Calculated properties

With r²SCAN, we obtain for trigonal SrMg$_{2}$N$_{2}$ (strontium magnesium nitride) [P$\bar{3}$m1] (uniaxially strained by +1.5% along [1$\bar{1}$00], zero transverse strain) an elastic strain energy of 1.889 meV/atom and an axial stress under uniaxial loading (tensile positive) of 2.959 GPa.